DFT results

When cubic InAs (F-43m) (shear plane (110), shear direction [1-10], remaining stresses zero) is calculated with r²SCAN, the length of the most stretched In–As bond at 17.5% shear strain is 2.656 Å, the length of the most stretched In–As bond at 21% shear strain is 2.661 Å, the length of the most stretched In–As bond at 24.5% shear strain is 2.665 Å, the length of the most stretched In–As bond at 28% shear strain is 2.671 Å, the length of the most stretched In–As bond at 31.5% shear strain is 2.676 Å and the length of the most stretched In–As bond at 35% shear strain is 2.682 Å.